| crystal | method | Ta-N bond length in the transition state (breaking bond) [angstrom] | imaginary frequency of the transition state (magnitude, rigid slab) [cm⁻¹] | net atomic Bader charges summed over the adsorbate in the transition state [e] | ZPE difference between transition state and initial state [eV] |
|---|---|---|---|---|---|
| reaction Ta(NH2)(Cp)* → Ta(Cp)* + NH2* on N-terminated ε-TaN(10-11) | rev-vdW-DF2 | 3.55 | 119 | 0.14 | -0.03 |